P substituting for Ru at the Σ3 (112)[1-10] symmetric tilt grain boundary in RuAl with the CsCl structure (1 solute atom per 0.87 nm²) was studied in r²SCAN (remark: not checked against measurements; the host has moments that may be an artifact), where its energy of the solute at its most stable segregation site minus that on a substitutional site in bulk RuAl equals -1.03 eV.